trigonal Y$_3$C$_2$I(11$\bar{2}$0) surface [P$\bar{3}$m1], d$_{slab}$ = 3.7 Å
functional: PBE
remark: doubtful: the gap is so narrow that the bands may be crossed or inverted
computed smallest direct gap: 0.037 eV

cubic Na$_2$Zn$_3$Te$_4$ [P$\bar{4}$3m], neutral native Na interstitial ($\mathrm{Na_{i}}$), 36 atoms per supercell
functional: PBEsol
remark: doubtful: the cells may differ in a second way, such as a distortion that only some of them made, so their differences needn't come from the stated change
largest shift of a host atom: 2.545 Å

Ni2GeSi [P21/m], (010) surface, 8.4 Å film
functional: PBEsol
work function: 4.74 eV

beta-NiAs$_2$(100) surface, d$_{slab}$ = 4.7 Å
functional: PBEsol
remark: doubtful
density of states within about 0.2 eV of the Fermi level: 0.568 states/eV per atom